barium titanium ruthenium oxide (Ba2TiRuO6) (space group No. 225); r²SCAN; elastic shear modulus: 106 GPa; E: 267 GPa; Poisson's coefficient ν: 0.26; mass per unit volume: 6.76 g/cm^3; K: 184 GPa; elastic anisotropy index Aᵁ: 0.01
TiNb3C2P2 (space group No. 156); r²SCAN; elastic shear modulus: 151 GPa; E: 371 GPa; Poisson's coefficient ν: 0.22; mass per unit volume: 6.40 g/cm^3; K: 224 GPa; elastic anisotropy index Aᵁ: 0.28